RuAuCd<sub>2</sub>In<sub>2</sub> [P4/mmm, No. 123] was studied in HSE12s (remark: doubtful), where its density of states within about 0.4 eV of the Fermi level equals 0.420 states/eV per atom.